r²SCAN run on sodium zinc fluoride in Pnma finished: calculated lowest direct bandgap = 4.64 eV
r²SCAN run on RhAsS in Pmn2_1 finished: calculated lowest direct bandgap = 1.23 eV
HSE06 run on Hf3Se2S4 in P-3m1 finished: calculated lowest direct bandgap = 1.78 eV
r2SCANh run on Na2SrO2 in Fdd2 finished: calculated lowest direct bandgap = 3.52 eV, calculated density = 3.25 g/cm3, signed distance to the hull of all other phases (positive above) = 131 meV/atom